Compound & Symmetry & Case & Method & Result \\
\hline
Ba$_2$Pt$_8$As & No. 8 & - & HSE & N(E) within ~0.4 eV of E$_F$ 0.369 states/eV per atom \\
Sr$_4$Ru$_2$CoNiSi$_4$ & No. 121 & - & r²SCAN & N(E) within ~0.4 eV of E$_F$ 0.540 states/eV per atom; G$_{VRH}$ 30.22 GPa; polycrystalline Young's modulus (Hill) 71.95 GPa; energy of mixing ΔE$_{mix}$ (reference states: Sr$_2$RuCoSi$_2$ and Sr$_2$RuNiSi$_2$, both in space group P$\bar{4}$m2) -1.240 meV per atom; ν (Hill average) 0.190; polycrystalline longitudinal sound velocity 4.197 km s⁻¹ \\
Pt$_4$Pd$_5$Zn(110) slab & No. 47 & 6.7 Å thick film & GGA-PBEsol & surface energy σ 1.7 J m-2 \\
Ta$_2$W$_2$SSe$_7$ & No. 156 & neutral S$_{i}$ center, supercell of 36 atoms & r2SCAN+D3(BJ) & N(E) within ~0.4 eV of E$_F$ 0.360 states/eV per atom \\
Pt$_2$CuAl & No. 139 & neutral Va$_{Pt}$ center, supercell of 32 atoms & M06-SX & N(E) within ~0.4 eV of E$_F$ 0.163 states/eV per atom \\
Nb5Pd2 & I4/mmm & neutral Pd-on-Nb antisite (next to 9 Nb and 5 Pd), 35-atom cell, Nb-rich & GGA-PBEsol & formation energy 0.9 eV \\
Cu3Au-type Pt$_3$Sn & - & Au$_{Pt}$ center, with 3.7% gold & GGA-PBEsol & N(E) within ~0.4 eV of E$_F$ 0.306 states/eV per atom \\
NbCrPt$_6$ & No. 123 & chromium-site vanadium, 1 of 4 replaced & r²SCAN & unit-cell parameter a 3.948 Å; c 7.862 Å; average distance from the dopant site to its 12 nearest neighbors 2.785 Å; relative change in volume per atom 0.010 % \\
TiTe & No. 62 & - & r²SCAN & unit-cell parameter a 6.799 Å; length of lattice vector b 3.780 Å; c 6.713 Å \\
La2Ni3Zn5 & P-4m2 & neutral Ni vacancy (4-fold site), 30-atom cell, from the pure elements & r²SCAN & formation energy 0.8 eV \\
GaAlPAs & No. 156 & - & HSE & mean atomic volume 22 Å^3/atom \\
Y$_8$Pt$_3$PSe$_4$ & No. 166 & Pb$_{Pt}$ center, 1 of 6 replaced & r²SCAN & N(E) within ~0.4 eV of E$_F$ 0.572 states/eV per atom \\